Crystal  Space group  System  Functional  Result
CaCdCu4O6  Pmm2  (100) biaxial strain, ε = -3%  HSE12s  electronic DOS in a window of about ±0.4 eV centered on the Fermi energy 0.209 states/eV per atom; strain energy Es 8.467 meV/atom; mean in-plane stress σ∥ (positive = tensile) -3.921 GPa
In2Ga2NP2As  Pmm2  -  DFT-r2SCAN  electronic DOS in a window of about ±0.4 eV centered on the Fermi energy 0.026 states/eV per atom; maximum zone-centre vibrational frequency of the computational cell 509.3 cm-1; ΔH_mix relative to In4NP2As (Pmm2) and Ga4NP2As (Pmm2) 48.67 meV/atom
Hf2ZrPd3Zn6  Imm2  -  DFT-PBEsol  electronic DOS in a window of about ±0.4 eV centered on the Fermi energy 0.418 states/eV per atom; G_VRH 28.45 GPa; isotropic Young's modulus in the Voigt–Reuss–Hill (VRH) scheme 80.00 GPa; νH 0.406; isotropic aggregate VP 4.177 km s⁻¹; shear sound speed (polycrystalline) 1.663 km s⁻¹
Ag5AuZn4  C2  -  DFT-HSE06  electronic DOS in a window of about ±0.4 eV centered on the Fermi energy 0.231 states/eV per atom
Zr2VW  R-3m  -  DFT-r2SCAN  electronic DOS in a window of about ±0.4 eV centered on the Fermi energy 1.188 states/eV per atom; G_VRH 40.88 GPa; isotropic Young's modulus in the Voigt–Reuss–Hill (VRH) scheme 111.6 GPa; elastic stiffness constant C11 198.2 GPa; elastic stiffness constant C12 112.6 GPa; elastic stiffness constant C13 107.8 GPa
B2 nickel monoaluminide  Pm-3m  -  vdW-DF-C09  electronic DOS in a window of about ±0.4 eV centered on the Fermi energy 0.440 states/eV per atom
Sn2Se3  C2/m  -  r²SCAN+rVV10  electronic DOS in a window of about ±0.4 eV centered on the Fermi energy 0.391 states/eV per atom
Zr6Cr3Ir2Pt  Cmmm  -  DFT-r2SCAN  electronic DOS in a window of about ±0.4 eV centered on the Fermi energy 0.653 states/eV per atom; near-EF spin polarization -44.60 %; largest on-site spin moment 2.038 Bohr magnetons